Calculated properties

When La2CuO4 (Cmce) is measured, the bulk modulus is 122 GPa (ceramic, corrected to zero porosity). We ran r2SCAN meta-GGA on orthorhombic lanthanum copper oxide and found that its bulk modulus is 135 GPa.
When the lutetium aluminum fluoride LuAlF₆ in #148 is calculated with HSE06 hybrid DFT, the theoretical least direct gap is 9.82 eV.
When the (0001) surface of rubidium hafnium nitride Rb₂Hf₉N₁₂ in #157 is calculated with r2SCAN meta-GGA, the surface energy is 0.3 J/m².
When Mg5Rh4Hg2 in P4/mmm is calculated with r2SCAN meta-GGA, the density is 8.54 g/cm³, the energy above competing phases is 32 meV/atom, the cohesive energy is 3.23 eV/atom and the states at Fermi level is 0.37 per eV per atom.
We ran the study of adsorption in BEEF-vdW (on RPBE's structures) on the (31-2) surface of Ti2GaAl4Ge in C2/m (slab: large) and found that its spread of the adsorption energy of H over BEEF-vdW's ensemble is 0.07 eV, its spread of the adsorption energy of N over BEEF-vdW's ensemble is 0.35 eV and its spread of the adsorption energy of H less that of N over BEEF-vdW's ensemble is 0.31 eV.
When KSrBiMoO6 in Pna21 is calculated with HSEsol, the magnetic moment is 0.0 μB per atom.
We ran r2SCAN meta-GGA on the (001) surface of Pt2Ti13N12 in I4/mmm and found that its adsorption energy of F by r2SCAN is -1.73 eV.
We ran r2SCAN meta-GGA on Nd₈PoO₃(AsO₄)₇F in #1 and found that its formation energy is -2.5 eV per atom.
When the scandium titanium carbide Sc₃TiC₂ in #115 is calculated with r2SCAN meta-GGA, the formation energy is -0.6 eV per atom.
We ran r2SCAN meta-GGA on the (112) surface of iron cobalt germanide Fe₃Co₄Ge in #123 and found that its surface energy is 2.3 J/m².
When the manganese vanadium sulfide Mn₄VS₅ in #87 is calculated with HSE06 hybrid DFT, the theoretical least direct gap is 2.81 eV.
We ran r²SCAN+rVV10 on MgGe₄Se₅ in #166 and found that its formation energy is -0.4 eV per atom.
We ran r2SCAN meta-GGA on Be₇C₂N₂ in #227 and found that its volume is 7 Å³ per atom.
We ran HSE06 hybrid DFT on MgPt(BO₃)₂ in #148 and found that its theoretical band gap is 4.1 eV.
When Ni2Sn in P63/mmc is calculated with r2SCAN meta-GGA, the magnetic moment is 0.0 μB per atom.
Experiment gives NaSbO3 (ilmenite, R-3) a band gap of 3.6 eV. We ran r2SCAN meta-GGA on ilmenite sodium metaantimonate in #148 (nonmagnetic calculation) and found that its theoretical band gap is 3.6 eV.
When Pd7SnSi2 in I4/mmm is calculated with r2SCAN meta-GGA, the shear modulus is 58 GPa and the Young's modulus is 157 GPa.
We ran r2SCAN meta-GGA on the (001) surface of CuBi in Pmma and found that its work function is 3.9 eV.
We ran r²SCAN, without spin-orbit coupling, over all directions on Pb15Zr16O45(TeO3) in P1 and found that its electron effective mass is 0.45 electron masses.
We ran r²SCAN+rVV10 on Nb₃W₂Si₃C in #12 and found that its formation energy is -0.5 eV per atom.
When ordered Hg₀.₂₅Cd₀.₇₅Se₂ in #148 is calculated with r²SCAN+rVV10, the shear modulus is 19 GPa and the Young's modulus is 50 GPa.
We ran r2SCAN meta-GGA on the scandium iridium oxide Sc₆Ir₂O in #14 and found that its magnetic moment is 0.0 μB per atom.
When CuGa₂Ge₄O₁₂ in #5 is calculated with r²SCAN+U+rVV10 (remark: the magnetic order is undecided), the largest atomic moment is 0.69 μB, the magnetisation is 0.05 T and the lead of parallel spins over the best other order is 0.0 meV per magnetic atom.
Measurements on ReI3 (phase not stated) find a formation enthalpy of -10 kJ/mol (single crystal, 298 K). We ran r²SCAN+rVV10 on ReI3 in C2/m and found that its formation energy is -0.1 eV per atom.